First-principles data

| Compound | Case | Functional | Remark | log10 of the reaction rate per bond in s⁻¹ at 400 °C, in equilibrium with the gas at 1 bar | log10 of the reaction rate per bond in s⁻¹ at 900 °C, in equilibrium with the gas at 1 bar |
|---|---|---|---|---|---|
| amorphous MgSiO3 | reaction Si-O + H2 → Si-H + H-O of one molecule with one Si-O bond, at one 1.63 Å bond picked as typical, with the attacked Si bonded to 4 O, and the leaving O to 1 Si and 2 Mg at angles of 117° and 125° to the bond | transition-state theory on r2SCAN+rVV10 | not checked against measurements; a learned potential made the glass; other bonds change too; the search is unsure in glasses with a metal; the highest of 3 saddles; rough, as the saddle's unstable mode wasn't resolved; a higher saddle may lie on the way; no tunnelling or back reaction | -12.9 | -4.6 |